Within r²SCAN+D3(BJ), In3Ga5As8 [P3m1] is found to have an atomic volume of 24.5 Å3/atom.